Calculated properties

| crystal | space group | system | functional | result |
|---|---|---|---|---|
| anti-ThCr2Si2-type La₂BiO₂ | - | C_O, 25% C doping | r2SCAN | density of states within about 0.4 eV of the Fermi energy 0.498 states/eV per atom |
| NbH | I4/mmm, No. 139 | (001) slab, 9.8-Å-thick slab | LDA | work function Φ 3.51 eV |